Relaxed structures from a DFT study of Ga on Zn's site in MgZnSe2 (P-4m2)

They can include metastable forms and reference structures, such as a clean host or a free molecule. Learned potentials proposed many of the starting structures, and made any amorphous part.

A periodic cell (GaMg12Se24Zn11, charge +1), relaxed in r2SCAN+rVV10:
48
Lattice="-4.0806 -8.1612 -5.8158 4.0806 -8.1612 5.8158 -8.1612 4.0806 5.8158" pbc="T T T"
Zn -6.148 -6.109 -2.872
Se -2.046 -8.119 -1.562
Se -2.042 -4.103 -1.559
Se -2.037 -12.222 -1.531
Se -6.124 -8.156 -1.54
Se -6.121 -4.057 -1.53
Mg -4.085 -12.224 -0.015
Mg -8.163 -8.152 -0.006
Mg -4.114 -8.135 0.007
Mg -8.176 -4.089 -0.027
Mg -4.108 -4.084 0.013
Se 0.032 -14.272 1.539
Se -4.067 -10.183 1.503
Se -0.007 -10.185 1.515
Se -8.164 -6.103 1.515
Se -4.081 -6.11 1.529
Se -0.008 -6.111 1.538
Se -8.195 -2.023 1.541
Se -4.095 -2.032 1.511
Se -0.023 -2.032 1.509
Zn -6.114 -10.186 2.871
Zn -2.047 -10.18 2.897
Zn -10.213 -6.146 2.852
Zn -6.125 -6.114 2.899
Zn -2.049 -6.112 2.92
Ga -10.204 -2.03 2.897
Zn -6.092 -2.028 2.943
Zn -2.06 -2.04 2.903
Se -6.113 -12.226 4.257
Se -6.122 -8.156 4.269
Se -2.042 -8.158 4.292
Se 2.047 -8.161 4.287
Se -6.128 -4.074 4.28
Se -2.046 -4.068 4.283
Se -6.122 0.021 4.277
Mg -8.148 -8.122 5.788
Mg -4.093 -8.118 5.786
Mg 0.002 -8.149 5.807
Mg -8.14 -4.05 5.826
Mg -4.082 -4.061 5.808
Mg -8.134 -0.009 5.825
Se -4.067 -6.108 7.332
Se 0.028 -6.106 7.325
Se -4.088 -2.025 7.336
Zn -6.111 -6.078 8.668
Zn -2.016 -6.109 8.698
Zn -6.117 -2.032 8.721
Mg -4.057 -4.097 11.597

A periodic cell (GaMg12Se24Zn11, charge -1), relaxed in r2SCAN+rVV10:
48
Lattice="-4.0806 -8.1612 -5.8158 4.0806 -8.1612 5.8158 -8.1612 4.0806 5.8158" pbc="T T T"
Zn -6.235 -6.192 -2.889
Zn -2.01 -10.112 -2.806
Se -2.024 -8.045 -1.614
Se -2.018 -12.227 -1.526
Se -6.12 -8.207 -1.478
Se -6.15 -4.116 -1.54
Se -2.047 -3.94 -1.414
Mg -3.977 -8.191 -0.068
Mg -0.07 -8.189 -0.075
Mg -8.148 -8.197 0.04
Mg -8.158 -4.114 0.025
Mg -4.124 -4.097 0.01
Mg -0.042 -0.027 0.033
Se -0.206 -14.344 1.524
Se -4.093 -10.224 1.502
Se -0.042 -10.185 1.528
Se -8.158 -6.155 1.537
Se -4.058 -6.155 1.503
Se 0.007 -6.158 1.504
Se -7.957 -2.118 1.527
Se -4.01 -2.058 1.55
Se 0.057 -2.065 1.553
Zn -6.126 -10.234 2.885
Zn -2.072 -10.217 2.907
Zn 1.99 -10.106 2.946
Zn -6.098 -6.137 2.87
Zn -2.021 -6.143 2.889
Zn 2.025 -6.084 2.902
Zn -1.97 -2.056 2.92
Zn -6.015 -2.093 2.958
Se -6.123 -8.188 4.218
Se -6.143 -12.236 4.335
Se -2.069 -8.171 4.292
Se 2.005 -8.094 4.308
Se -6.086 -4.143 4.323
Se -2.018 -4.116 4.291
Se -6.099 -0.028 4.325
Mg -8.132 -8.203 5.835
Mg -4.118 -8.223 5.835
Mg -0.038 -8.183 5.836
Mg -4.05 -4.144 5.832
Mg 0.028 -4.115 5.814
Mg -8.141 -0.013 5.841
Se -4.094 -2.096 7.341
Se -4.088 -6.154 7.386
Se -0.097 -6.139 7.359
Ga -6.119 -8.909 7.801
Zn -2.082 -6.125 8.785

A periodic cell (GaMg12Se24Zn11, atomic moments summing to 0.7 μB), relaxed in r2SCAN+rVV10:
48
Lattice="-4.0806 -8.1612 -5.8158 4.0806 -8.1612 5.8158 -8.1612 4.0806 5.8158" pbc="T T T"
Zn -6.163 -6.115 -2.929
Ga -2.03 -6.127 -2.873
Se -2.054 -12.269 -1.536
Se -2.048 -8.285 -1.467
Se -6.12 -8.144 -1.532
Se -6.113 -4.08 -1.546
Se -2.048 -3.963 -1.474
Mg -8.16 -8.152 -0.01
Mg -4.107 -8.171 0.024
Mg -8.147 -4.089 -0.028
Mg 0.007 -4.05 0.017
Mg -4.105 -4.046 0.02
Se -0.074 -14.281 1.47
Se -4.098 -10.209 1.535
Se 0 -10.219 1.52
Se -8.153 -6.115 1.515
Se -4.08 -6.106 1.512
Se 0.002 -6.114 1.494
Se -8.065 -2.031 1.466
Se -4.063 -2.01 1.533
Se 0.015 -2.016 1.529
Zn -6.135 -10.199 2.912
Zn -2.044 -10.192 2.896
Zn -10.191 -6.179 2.894
Zn -6.116 -6.113 2.9
Zn -2.03 -6.101 2.884
Zn -6.081 -2.027 2.925
Zn -2.023 -2.024 2.902
Se -6.126 -12.238 4.295
Se -6.119 -8.153 4.287
Se -2.031 -8.142 4.261
Se 2.025 -8.136 4.28
Se -6.123 -4.075 4.289
Se -2.04 -4.068 4.277
Se -6.129 0.016 4.298
Mg -8.175 -8.149 5.784
Mg -4.061 -8.134 5.786
Mg -0.008 -8.149 5.806
Mg -8.148 -4.099 5.832
Mg -4.076 -4.072 5.805
Mg -0.007 -4.072 5.807
Se -4.09 -6.111 7.329
Se -0.037 -6.112 7.328
Se -4.079 -2.032 7.325
Zn -6.127 -6.068 8.711
Zn -2.059 -6.112 8.72
Zn -6.121 -2.044 8.705
Mg -4.098 -4.089 11.604

A periodic cell (GaMg24Se48Zn23, charge +1), relaxed in r2SCAN+rVV10:
96
Lattice="0 8.1612 11.6317 8.1612 -12.2419 0 8.1612 12.2419 0" pbc="T T T"
Mg 8.166 4.086 0.001
Mg 12.24 4.089 0.003
Se 8.183 -10.204 1.541
Se 8.157 -6.126 1.53
Se 4.089 -2.032 1.528
Se 8.163 -2.039 1.528
Se 12.237 -2.039 1.528
Se 4.061 2.041 1.54
Se 8.152 2.039 1.523
Se 12.253 2.042 1.523
Se 4.089 6.119 1.529
Se 8.168 6.124 1.526
Se 12.24 6.126 1.527
Se 8.154 10.208 1.528
Zn 6.111 -6.11 2.904
Zn 10.204 -6.083 2.864
Zn 6.131 -2.05 2.905
Zn 10.201 -2.048 2.907
Ga 2.041 2.038 2.908
Zn 10.203 2.039 2.914
Zn 6.135 6.132 2.904
Zn 10.203 6.13 2.908
Zn 6.109 10.192 2.903
Zn 10.201 10.159 2.858
Zn 6.163 2.042 2.95
Zn 14.243 2.041 2.95
Se 6.12 -4.08 4.285
Se 10.204 -4.1 4.293
Se 2.038 0.02 4.274
Se 6.111 -0.006 4.283
Se 10.199 -0.007 4.287
Se 14.29 -0.007 4.284
Se 2.043 4.056 4.276
Se 6.117 4.09 4.284
Se 10.204 4.087 4.286
Se 14.291 4.088 4.284
Se 6.123 8.163 4.284
Se 10.201 8.182 4.293
Mg 8.155 -4.078 5.809
Mg 4.112 0.008 5.841
Mg 8.162 0.002 5.818
Mg 12.235 0.002 5.818
Mg 4.118 4.067 5.843
Mg 8.167 4.089 5.824
Mg 12.239 4.09 5.823
Mg 16.289 4.07 5.844
Mg 4.088 8.164 5.81
Mg 8.155 8.159 5.815
Mg 12.247 8.162 5.813
Mg 8.126 12.251 5.842
Se 8.176 -6.121 7.33
Se 8.16 -2.042 7.335
Se 8.155 2.042 7.344
Se 12.249 2.042 7.343
Se 4.07 6.119 7.328
Se 8.159 6.13 7.349
Se 12.246 6.132 7.347
Se 4.084 10.2 7.335
Se 8.177 10.204 7.331
Se 12.228 10.204 7.331
Se 4.077 2.035 7.356
Se 8.168 14.279 7.356
Zn 6.117 -2.04 8.706
Zn 10.203 -2.04 8.7
Zn 6.128 2.036 8.741
Zn 10.202 2.049 8.716
Zn 2.043 6.114 8.721
Zn 6.115 6.124 8.72
Zn 10.203 6.126 8.725
Zn 14.29 6.126 8.718
Zn 6.127 10.201 8.706
Zn 10.203 10.202 8.728
Zn 6.116 14.277 8.738
Zn 10.203 14.28 8.748
Se 6.124 -0.018 10.115
Se 10.203 -0.006 10.095
Se 2.041 4.086 10.11
Se 6.122 4.085 10.104
Se 10.201 4.081 10.104
Se 14.283 4.085 10.099
Se 2.043 8.169 10.097
Se 6.122 8.175 10.106
Se 10.204 8.166 10.104
Se 14.284 8.175 10.104
Se 6.121 12.223 10.113
Se 10.204 12.237 10.11
Mg 8.172 0.035 11.606
Mg 4.084 4.078 11.628
Mg 8.162 4.09 11.628
Mg 12.242 4.092 11.625
Mg 0.007 8.126 11.6
Mg 4.076 8.128 11.603
Mg 8.167 8.156 11.629
Mg 12.24 8.158 11.629
Mg 4.071 12.279 11.605
Mg 8.157 16.317 11.626

A periodic cell (GaMg24Se48Zn23, charge -1), relaxed in r2SCAN+rVV10:
96
Lattice="0 8.1612 11.6317 8.1612 -12.2419 0 8.1612 12.2419 0" pbc="T T T"
Mg 8.198 -8.178 0.022
Mg 4.077 -4.079 0
Mg 4.093 -0.028 0.005
Mg 16.298 -0.031 0.002
Mg 4.034 4.063 0.024
Mg 8.16 8.164 0.002
Se 7.978 -10.271 1.494
Se 8.134 -6.076 1.531
Se 4.073 -2.064 1.534
Se 8.166 -2.016 1.516
Se 12.243 -2.023 1.514
Se 4.253 1.971 1.503
Se 8.203 2.058 1.518
Se 12.191 2.052 1.517
Se 8.163 6.116 1.517
Se 12.23 6.116 1.515
Se 4.093 6.16 1.541
Se 8.175 10.179 1.536
Ga 2.035 3.351 1.955
Zn 6.102 -6.109 2.905
Zn 10.186 -6.008 2.938
Zn 6.117 -2.031 2.899
Zn 10.206 -1.978 2.894
Zn 6.196 2.012 2.928
Zn 14.2 2.003 2.924
Zn 10.198 2.063 2.921
Zn 6.128 6.13 2.908
Zn 10.196 6.143 2.906
Zn 6.131 10.209 2.897
Zn 10.208 10.297 2.996
Se 2.044 0.117 4.196
Se 6.108 -4.074 4.295
Se 10.196 -3.981 4.311
Se 6.139 -0.019 4.317
Se 10.205 0.034 4.309
Se 14.271 -0.022 4.316
Se 6.126 4.084 4.285
Se 10.195 4.104 4.294
Se 14.264 4.083 4.278
Se 6.127 8.167 4.295
Se 10.2 8.166 4.29
Se 2.031 4.22 4.379
Mg 3.997 -0.003 5.739
Mg 8.252 12.236 5.736
Mg 8.143 -4.078 5.82
Mg 8.163 -0.006 5.836
Mg 12.247 -0.006 5.834
Mg 4.093 4.079 5.822
Mg 8.154 4.099 5.811
Mg 12.238 4.099 5.807
Mg 16.289 4.077 5.822
Mg 4.088 8.165 5.816
Mg 8.17 8.183 5.82
Mg 12.228 8.182 5.823
Se 8.15 -6.116 7.348
Se 4.08 2.027 7.322
Se 8.153 2.059 7.328
Se 12.251 2.06 7.326
Se 4.082 6.127 7.343
Se 8.164 6.132 7.337
Se 12.234 6.129 7.339
Se 4.087 10.194 7.349
Se 8.155 10.225 7.336
Se 12.245 10.226 7.337
Se 8.159 14.265 7.32
Se 8.149 -2.048 7.35
Zn 6.108 -2.018 8.735
Zn 10.2 -2.049 8.71
Zn 6.107 2.041 8.707
Zn 10.204 2.053 8.692
Zn 2.037 6.128 8.728
Zn 6.122 6.132 8.715
Zn 10.199 6.126 8.724
Zn 14.274 6.128 8.723
Zn 6.129 10.221 8.731
Zn 10.2 10.215 8.701
Zn 6.134 14.279 8.708
Zn 10.2 14.291 8.696
Se 10.198 0.012 10.03
Se 6.139 0.026 10.108
Se 2.037 4.08 10.1
Se 6.114 4.088 10.092
Se 10.2 4.083 10.104
Se 14.284 4.082 10.095
Se 2.036 8.164 10.117
Se 6.126 8.162 10.091
Se 10.196 8.171 10.096
Se 14.265 8.162 10.092
Se 6.093 12.264 10.108
Se 10.198 12.254 10.095
Mg 8.148 4.102 11.622
Mg 12.248 4.09 11.627
Mg 8.154 8.184 11.625
Mg 12.236 8.177 11.625
Mg 8.147 12.248 11.613
Mg 12.246 12.244 11.614

A periodic cell (GaMg24Se48Zn23, atomic moments summing to 0.7 μB), relaxed in r2SCAN+rVV10:
96
Lattice="0 8.1612 11.6317 8.1612 -12.2419 0 8.1612 12.2419 0" pbc="T T T"
Mg 4.082 -4.086 0
Mg 8.157 -4.082 0.002
Mg 12.243 -4.081 0.005
Mg 8.16 0 0.007
Mg 12.237 -0.002 0.003
Mg 8.159 8.155 0
Se 8.086 -10.206 1.47
Se 8.161 -6.123 1.528
Se 4.08 -2.047 1.531
Se 8.162 -2.041 1.527
Se 12.245 -2.039 1.528
Se 4.168 2.04 1.469
Se 8.182 2.04 1.531
Se 12.221 2.039 1.524
Se 4.079 6.12 1.532
Se 8.16 6.113 1.525
Se 12.242 6.113 1.522
Se 8.164 10.191 1.53
Zn 6.119 -6.123 2.906
Zn 10.198 -6.062 2.906
Zn 6.123 -2.044 2.909
Zn 10.203 -2.022 2.904
Zn 6.158 2.04 2.918
Zn 10.203 2.035 2.919
Zn 14.247 2.037 2.903
Zn 6.122 6.12 2.909
Zn 10.202 6.088 2.9
Zn 10.205 10.122 2.907
Zn 6.123 10.198 2.91
Ga 2.048 2.033 2.953
Se 6.122 -4.084 4.291
Se 10.201 -4.04 4.294
Se 6.12 -0.003 4.292
Se 10.201 0.004 4.296
Se 14.281 -0.001 4.288
Se 6.119 4.078 4.292
Se 10.2 4.065 4.294
Se 14.28 4.077 4.285
Se 10.204 8.104 4.293
Se 6.121 8.159 4.292
Se 2.039 4.207 4.358
Se 10.202 12.099 4.358
Mg 8.162 -4.079 5.82
Mg 4.098 -0.03 5.845
Mg 8.162 -0.002 5.82
Mg 12.24 -0.002 5.818
Mg 4.096 4.108 5.844
Mg 8.162 4.078 5.817
Mg 12.239 4.074 5.813
Mg 16.298 4.109 5.839
Mg 12.242 8.149 5.817
Mg 4.079 8.163 5.819
Mg 8.163 8.154 5.816
Mg 8.138 12.215 5.842
Se 8.161 -2.04 7.349
Se 4.073 2.04 7.329
Se 8.163 2.039 7.343
Se 12.242 2.038 7.345
Se 8.165 6.113 7.341
Se 12.24 6.108 7.342
Se 4.083 10.202 7.347
Se 8.167 14.285 7.326
Se 8.151 -6.106 7.366
Se 4.088 6.138 7.366
Se 8.15 10.181 7.361
Se 12.25 10.177 7.361
Zn 6.125 -2.049 8.733
Zn 10.204 -2.043 8.725
Zn 6.116 2.042 8.712
Zn 10.202 2.037 8.727
Zn 2.04 6.124 8.733
Zn 6.132 6.116 8.729
Zn 10.202 6.116 8.725
Zn 14.27 6.117 8.734
Zn 6.116 10.194 8.737
Zn 10.2 10.191 8.728
Zn 6.129 14.286 8.714
Zn 10.2 14.28 8.719
Se 6.111 0.006 10.09
Se 10.204 -0.005 10.11
Se 2.041 4.077 10.105
Se 6.12 4.073 10.104
Se 10.202 4.077 10.11
Se 14.281 4.073 10.108
Se 6.13 8.149 10.107
Se 2.043 8.165 10.116
Se 10.199 8.152 10.111
Se 14.272 8.153 10.109
Se 10.201 12.239 10.1
Se 6.133 12.251 10.092
Mg 8.146 0.015 11.609
Mg 4.096 8.14 11.617
Mg 16.309 8.135 11.616
Mg 8.162 12.237 11.63
Mg 12.24 12.238 11.626
Mg 4.099 12.261 11.611

A periodic cell (GaMg12Se24Zn11, charge -1), relaxed in r2SCAN+rVV10 with forces of up to 0.11 eV/Å left:
48
Lattice="-4.0806 -8.1612 -5.8158 4.0806 -8.1612 5.8158 -8.1612 4.0806 5.8158" pbc="T T T"
Mg -4.083 -8.1 -5.739
Zn -6.043 -6.138 -2.983
Zn -2.03 -10.316 -2.877
Se -6.126 -4.116 -1.588
Se -2.009 -12.31 -1.481
Se -6.15 -8.132 -1.509
Se -2.141 -8.496 -1.35
Se -2.181 -3.611 -1.309
Mg -8.156 -4.12 -0.074
Mg -4.069 -12.242 0.011
Mg -0.052 -8.169 -0.019
Mg -0.085 -3.991 -0.012
Mg 0.026 -12.286 0.076
Mg -4.156 -8.206 0.073
Mg -4.207 -3.966 0.078
Se -7.898 -2.04 1.25
Se 0.014 -10.182 1.527
Se -8.173 -6.123 1.519
Se -4.098 -6.087 1.511
Se 0.009 -6.078 1.459
Se 0.15 -14.276 1.631
Se -4.129 -10.24 1.594
Se -4.056 -1.962 1.628
Se 0.035 -2.012 1.567
Zn -2.015 -6.085 2.842
Zn -6.163 -10.209 2.948
Zn -2.028 -10.204 2.902
Zn 2.027 -10.022 2.905
Zn -6.137 -6.105 2.906
Zn -6.132 -2.001 2.897
Zn -1.99 -2.013 2.936
Ga -9.776 -1.967 3.305
Se -1.993 -8.114 4.216
Se -6.171 -12.258 4.299
Se -6.136 -8.144 4.293
Se 2.064 -8.032 4.311
Se -6.151 -4.056 4.281
Se -2.024 -4.078 4.285
Se -6.192 0.028 4.294
Mg -4.033 -8.119 5.738
Mg 0.007 -8.171 5.804
Mg -4.089 -4.069 5.785
Mg -4.128 0.016 5.792
Se -4.101 -6.102 7.315
Se -0.003 -6.13 7.345
Se -4.086 -2.028 7.313
Zn -2.061 -6.113 8.702
Zn -6.129 -2.004 8.696

A periodic cell (GaMg12Se24Zn11, charge -1), relaxed in r2SCAN+rVV10 with forces of up to 0.13 eV/Å left:
48
Lattice="-4.0806 -8.1612 -5.8158 4.0806 -8.1612 5.8158 -8.1612 4.0806 5.8158" pbc="T T T"
Zn -6.217 -6.195 -2.988
Zn -2.003 -10.165 -2.813
Se -6.149 -4.156 -1.627
Se -2.08 -12.235 -1.507
Se -2.062 -8.169 -1.457
Se -6.152 -8.143 -1.464
Se -2.179 -3.815 -1.272
Mg -8.149 -4.18 -0.077
Mg -0.063 -12.295 0.03
Mg -0.045 -8.178 0.031
Mg -4.09 -8.148 0.031
Mg -4.274 -3.963 0.099
Mg -0.08 -3.996 0.065
Se -7.565 -2.117 1.183
Se -0.156 -14.337 1.473
Se -4.15 -10.207 1.543
Se -0.036 -10.232 1.523
Se -4.119 -6.081 1.533
Se -0.008 -6.089 1.496
Se -8.159 -6.136 1.565
Se -3.968 -1.97 1.643
Se 0.071 -1.99 1.594
Ga -9.96 -1.827 2.756
Zn -2.084 -10.222 2.897
Zn -6.122 -6.131 2.95
Zn -2.043 -6.071 2.867
Zn 2.002 -6.084 2.917
Zn -6.163 -10.221 2.953
Zn 1.949 -10.158 2.967
Zn -5.989 -2.032 3.001
Zn -1.939 -2.014 2.97
Se -2.047 -8.123 4.204
Se -6.191 -12.269 4.323
Se -6.155 -8.179 4.336
Se 1.96 -8.101 4.282
Se -6.134 -4.093 4.348
Se -2.056 -4.08 4.323
Se -6.193 0.009 4.361
Mg -4.043 -8.178 5.78
Mg -0.073 -8.197 5.819
Mg 3.978 -8.18 5.813
Mg -0.025 -4.096 5.848
Mg -4.094 -4.122 5.862
Mg -4.124 -0.009 5.851
Se -0.145 -6.153 7.334
Se -4.175 -6.175 7.368
Se -4.109 -2.06 7.36
Zn -2.141 -6.145 8.744

A periodic cell (GaMg12Se24Zn11, charge -1), relaxed in r2SCAN+rVV10 with forces of up to 0.12 eV/Å left:
48
Lattice="-4.0806 -8.1612 -5.8158 4.0806 -8.1612 5.8158 -8.1612 4.0806 5.8158" pbc="T T T"
Zn -6.203 -6.145 -2.977
Se -2.073 -12.292 -1.556
Se -6.11 -4.124 -1.575
Se -6.118 -8.141 -1.508
Se -2.054 -8.425 -1.338
Se -2.071 -3.806 -1.341
Mg -0.052 -12.261 -0.035
Mg -8.158 -8.156 0.004
Mg 0.014 -8.223 0.025
Mg -8.117 -4.102 -0.038
Mg -4.137 -4.005 0.043
Mg -0.012 -4.006 0.039
Mg -4.106 -8.204 0.055
Se -7.847 -2.034 1.332
Se -0.201 -14.297 1.4
Se 0.006 -10.257 1.529
Se -8.137 -6.12 1.526
Se -4.083 -6.102 1.507
Se 0.008 -6.114 1.453
Se -4.129 -10.243 1.57
Se -4.004 -1.988 1.579
Se 0.065 -1.989 1.558
Zn -2.011 -6.093 2.848
Zn -2.042 -10.222 2.894
Zn 2.011 -10.146 2.917
Zn -10.162 -6.175 2.933
Zn -6.102 -6.119 2.916
Zn -6.036 -2.015 2.925
Zn -1.963 -2.015 2.921
Zn -6.152 -10.226 2.956
Ga -10.132 -2.033 2.954
Se -2.014 -8.132 4.214
Se -6.149 -12.262 4.334
Se -6.126 -8.161 4.308
Se 1.992 -8.114 4.252
Se -6.111 -4.074 4.3
Se -2.025 -4.078 4.279
Se -6.138 0.014 4.328
Mg -0.021 -8.168 5.803
Mg 4.003 -8.169 5.786
Mg -4.023 -8.139 5.765
Mg -4.064 -4.084 5.806
Mg 0.003 -4.088 5.818
Se -4.121 -6.121 7.329
Se -0.112 -6.132 7.329
Se -4.076 -2.045 7.33
Zn -2.112 -6.124 8.741
Zn -6.14 -2.04 8.687

A periodic cell (GaMg12Se24Zn11, charge +1), relaxed in HSE06:
48
Lattice="-4.0806 -8.1612 -5.8158 4.0806 -8.1612 5.8158 -8.1612 4.0806 5.8158" pbc="T T T"
Zn -6.148 -6.109 -2.869
Se -2.046 -8.119 -1.557
Se -2.043 -4.103 -1.553
Se -2.038 -12.222 -1.526
Se -6.123 -8.156 -1.534
Se -6.121 -4.056 -1.525
Mg -4.086 -12.224 -0.015
Mg -8.162 -8.152 -0.006
Mg -4.114 -8.135 0.007
Mg -8.175 -4.09 -0.028
Mg -4.109 -4.085 0.013
Se 0.031 -14.272 1.534
Se -4.066 -10.183 1.498
Se -0.008 -10.185 1.51
Se -8.165 -6.104 1.51
Se -4.08 -6.111 1.523
Se -0.01 -6.111 1.533
Se -8.196 -2.024 1.536
Se -4.094 -2.032 1.506
Se -0.024 -2.032 1.504
Zn -6.114 -10.185 2.87
Zn -2.048 -10.18 2.899
Zn -10.213 -6.147 2.851
Zn -6.125 -6.113 2.898
Zn -2.049 -6.112 2.922
Ga -10.205 -2.03 2.897
Zn -6.092 -2.027 2.942
Zn -2.06 -2.04 2.905
Se -6.112 -12.225 4.261
Se -6.121 -8.156 4.273
Se -2.041 -8.159 4.297
Se 2.047 -8.162 4.292
Se -6.127 -4.073 4.285
Se -2.045 -4.069 4.288
Se -6.121 0.021 4.281
Mg -8.148 -8.121 5.788
Mg -4.092 -8.119 5.785
Mg 0.001 -8.149 5.807
Mg -8.14 -4.05 5.826
Mg -4.08 -4.061 5.808
Mg -8.133 -0.009 5.825
Se -4.068 -6.109 7.326
Se 0.029 -6.106 7.32
Se -4.088 -2.026 7.33
Zn -6.111 -6.079 8.668
Zn -2.015 -6.109 8.697
Zn -6.118 -2.032 8.72
Mg -4.057 -4.097 11.597

A periodic cell (GaMg12Se24Zn11, charge -1), relaxed in HSE06:
48
Lattice="-4.0806 -8.1612 -5.8158 4.0806 -8.1612 5.8158 -8.1612 4.0806 5.8158" pbc="T T T"
Zn -6.235 -6.191 -2.886
Zn -2.01 -10.112 -2.806
Se -2.025 -8.045 -1.608
Se -2.018 -12.227 -1.521
Se -6.12 -8.207 -1.472
Se -6.15 -4.116 -1.534
Se -2.048 -3.94 -1.408
Mg -3.978 -8.191 -0.068
Mg -0.069 -8.189 -0.074
Mg -8.147 -8.197 0.039
Mg -8.156 -4.114 0.025
Mg -4.125 -4.097 0.01
Mg -0.042 -0.027 0.033
Se -0.207 -14.344 1.519
Se -4.092 -10.225 1.496
Se -0.044 -10.185 1.523
Se -8.159 -6.155 1.531
Se -4.057 -6.156 1.498
Se 0.006 -6.158 1.499
Se -7.957 -2.118 1.521
Se -4.01 -2.058 1.545
Se 0.056 -2.065 1.548
Zn -6.126 -10.234 2.884
Zn -2.072 -10.217 2.909
Zn 1.989 -10.106 2.946
Zn -6.098 -6.136 2.869
Zn -2.021 -6.143 2.892
Zn 2.024 -6.085 2.902
Zn -1.971 -2.056 2.923
Zn -6.015 -2.092 2.956
Se -6.122 -8.188 4.222
Se -6.142 -12.235 4.339
Se -2.069 -8.171 4.298
Se 2.005 -8.094 4.313
Se -6.085 -4.142 4.327
Se -2.018 -4.116 4.296
Se -6.098 -0.028 4.329
Mg -8.132 -8.203 5.835
Mg -4.117 -8.224 5.834
Mg -0.038 -8.183 5.836
Mg -4.049 -4.145 5.831
Mg 0.027 -4.115 5.814
Mg -8.141 -0.013 5.841
Se -4.095 -2.096 7.335
Se -4.089 -6.154 7.381
Se -0.096 -6.139 7.353
Ga -6.12 -8.91 7.8
Zn -2.082 -6.124 8.783

A periodic cell (GaMg12Se24Zn11, net moment 1 μB), relaxed in HSE06:
48
Lattice="-4.0806 -8.1612 -5.8158 4.0806 -8.1612 5.8158 -8.1612 4.0806 5.8158" pbc="T T T"
Zn -6.158 -6.118 -2.93
Ga -2.035 -6.102 -2.884
Se -2.05 -12.255 -1.539
Se -2.039 -8.26 -1.47
Se -6.116 -8.143 -1.527
Se -6.11 -4.084 -1.546
Se -2.045 -3.948 -1.463
Mg -4.095 -8.172 0.015
Mg -8.146 -4.085 -0.032
Mg -4.103 -4.041 0.016
Mg 0.009 -4.041 0.017
Se -0.074 -14.275 1.46
Se -4.094 -10.209 1.528
Se 0.006 -10.212 1.515
Se -8.153 -6.111 1.506
Se -4.077 -6.107 1.5
Se 0.004 -6.108 1.486
Se -8.073 -2.028 1.456
Se -4.06 -2.007 1.53
Se 0.02 -2.005 1.526
Zn -6.132 -10.199 2.907
Zn -2.039 -10.195 2.893
Zn -10.187 -6.155 2.896
Zn -6.113 -6.111 2.894
Zn -2.029 -6.102 2.879
Zn -6.087 -2.02 2.913
Zn -2.02 -2.024 2.903
Se -6.127 -12.237 4.294
Se -6.12 -8.15 4.284
Se -2.029 -8.142 4.259
Se 2.027 -8.125 4.275
Se -6.121 -4.069 4.283
Se -2.038 -4.071 4.277
Se -6.131 0.016 4.296
Mg -8.172 -8.144 5.783
Mg -4.061 -8.135 5.78
Mg -0.004 -8.147 5.802
Mg -8.143 -4.092 5.825
Mg -4.077 -4.071 5.798
Mg -0.002 -4.072 5.804
Mg -4.079 0.009 5.802
Se -4.092 -6.11 7.319
Se -0.036 -6.111 7.324
Se -4.08 -2.032 7.319
Zn -6.125 -6.062 8.708
Zn -2.062 -6.111 8.715
Zn -6.123 -2.028 8.701
Mg -4.099 -4.082 11.601

A periodic cell (GaMg12Se24Zn11, charge +1), relaxed in DD-RSH-CAM:
48
Lattice="-4.0806 -8.1612 -5.8158 4.0806 -8.1612 5.8158 -8.1612 4.0806 5.8158" pbc="T T T"
Zn -6.146 -6.106 -2.868
Se -2.045 -8.106 -1.554
Se -2.043 -4.114 -1.55
Se -2.036 -12.222 -1.507
Se -6.125 -8.158 -1.518
Se -6.123 -4.051 -1.506
Mg -4.085 -12.224 -0.013
Mg -4.109 -8.133 0.002
Mg -8.179 -4.09 -0.024
Mg -4.105 -4.088 0.01
Se 0.044 -14.271 1.526
Se -4.069 -10.18 1.479
Se -0.009 -10.183 1.491
Se -8.161 -6.105 1.493
Se -4.078 -6.112 1.509
Se -0.006 -6.111 1.517
Se -8.208 -2.026 1.529
Se -4.099 -2.035 1.486
Se -0.023 -2.036 1.486
Zn -6.117 -10.185 2.871
Zn -2.05 -10.175 2.898
Zn -10.21 -6.146 2.852
Zn -6.124 -6.112 2.899
Zn -2.046 -6.113 2.923
Ga -10.202 -2.029 2.896
Zn -6.096 -2.031 2.942
Zn -2.062 -2.043 2.902
Se -6.113 -12.221 4.281
Se -6.121 -8.156 4.288
Se -2.045 -8.158 4.32
Se 2.048 -8.159 4.311
Se -6.128 -4.076 4.304
Se -2.046 -4.069 4.307
Se -6.122 0.021 4.295
Mg -8.144 -8.122 5.788
Mg -4.098 -8.122 5.79
Mg 0.002 -8.15 5.808
Mg -4.082 -4.063 5.809
Mg -8.142 -4.048 5.822
Mg -8.135 -0.012 5.819
Mg -4.084 0.009 5.809
Se -4.066 -6.11 7.312
Se 0.03 -6.106 7.305
Se -4.086 -2.026 7.309
Zn -6.113 -6.076 8.669
Zn -2.015 -6.104 8.702
Zn -6.112 -2.03 8.719
Mg -4.056 -4.096 11.599
